* FeNbF6 (space group Fm-3m): optB88-vdW+U density of states within about 0.4 eV of the Fermi level 0.587 states/eV per atom, spin polarisation near the Fermi level -99.36 %, largest spin moment on one atom 3.879 μB
* Ba2TeH2 (space group I4/mmm): PBEsol (remark: doubtful) hole mass (harmonic mean over directions) 0.440 m_e
* Bi5S8 (space group F-43m), V_Bi^0 center (6-fold site), Bi-rich limit, 26-atom supercell: PBEsol defect formation energy 4.3 eV
* ordered Cd0.75Hg0.25S (space group Pm-3m): r²SCAN+rVV10 volume 20 Å³/atom
* Sc3SnN2 (space group P63/mmc), neutral Sc-on-Sn antisite, 36-atom cell: r²SCAN-L density of states within about 0.4 eV of the Fermi level 0.403 states/eV per atom
* ZrTi5 (space group P-62m), (10-10) surface, 13.3 Å film: LDA (remark: doubtful: it includes the strain energy of another functional's geometry) surface energy 2.3 J/m2
* CrCo5 (0 1 0) (space group Cm), film 6.2 angstroms in thickness: r2SCAN density of states within about 0.2 eV of the Fermi level 0.836 states/eV per atom
* Pd9AuSn2 (space group P4/mmm), neutral Sn vacancy, 24-atom cell, from the pure elements: r2SCAN defect formation energy 3.3 eV
* IrCo5Al6 (0 1 0) (space group Cmmm), film 18.2 angstroms in thickness: HSE06 work function 4.8 eV
* TiFe2Co5 (1 0 0) (space group I4/mmm), film 9.6 angstroms in thickness: r2SCAN (remark: doubtful) density of states within about 0.2 eV of the Fermi level 0.643 states/eV per atom, spin polarisation near the Fermi level -23.07 %, largest spin moment on one atom 3.183 μB
* HfMn4Al (space group F-43m), V_Al^0 center, 24 atoms per supercell, pure elements as reference: PBEsol defect formation energy 3.8 eV
* ordered Hf0.5Zr0.5S0.25Se1.75 (space group P3m1), Hf_i^0 center, 48 atoms per supercell, pure elements as reference: SevenNet-0+D3(BJ) (machine-learned potential) defect formation energy -1.6 eV
* SnBi2As (space group C2/m): optPBE-vdW volume 30 Å³/atom
* CsTiO6I (space group P312): r2SCAN (remark: doubtful) hole mass (harmonic mean over directions) 3.214 m_e
* Zr2FeSi2 (1 0 0) (space group P4/mbm), film 6.1 angstroms in thickness: r²SCAN+rVV10 surface energy 2.4 J/m2
* Cs3MoO3F3 (space group R3), P_O center, 1 of 9 replaced: HSE06 mean distance from the doped site to its nearest neighbour 2.355 Å, change in volume per atom 4.600 %